Calculated properties

(0001)-oriented β-Si3N4 with 6.0 NH2 and 6.0 NH surface species per nm², band of the N-N stretch of NH2 bonded to N (mixed with the skeletal bend at Mo bonded to four F and two N; one mode per cell) at the reacting site after the step N-MoF5* + N2H4 → N-MoF4(NHNH2)* + HF (earlier: MoF6 binds at N-H and loses F as HF; one surface proton had also moved), simulation cell of 1.5 nm² / DFT-PBEsol (remark: such values missed their lab check in r2SCAN+rVV10; the product may have lower forms) / harmonic normal-mode frequency: 1215 cm-1
SiO2(101) (α-cristobalite, 4.9 single silanols/nm²), loss peak (mostly the O-H stretch of weakly hydrogen-bonded OH bonded to Si) in the infrared difference spectrum (after less before, reacting groups only, field normal to the surface, 20 cm-1 line width) of the step O-H* + HfBr4 → O-HfBr3* + HBr, simulation cell of 1.6 nm² / r2SCAN+rVV10 (remark: such values missed their lab check in r2SCAN+rVV10; the product may have lower forms) / harmonic normal-mode frequency: 3696 cm-1
Si(001)-(2×1) surface terminated with hydrogen except at the reaction site, band of the rock of SiH3 bonded to Si (2 modes per cell) at the reacting site after the step Si2H6(g) → Si2H5* + H* (at the two atoms of one dimer (bare Si and bare Ge)), simulation cell of 2.4 nm² / r2SCAN+rVV10 (remark: the product may have lower forms) / intensity-weighted ⟨ν̃_harm⟩: 506 cm-1 / harmonic wavenumber ν̃ of the deuterated analogue (D instead of H): 381 cm-1
m-HfO2, Si_{Hf}-Si_{Hf} associate, charge 0, C1 symmetry, local vibrational mode: the highest of 2, mainly a stretch of O-Si / PBEsol at r2SCAN's lattice (remark: its lab check passed, but had no case like this) / mode frequency (harmonic): 897 cm-1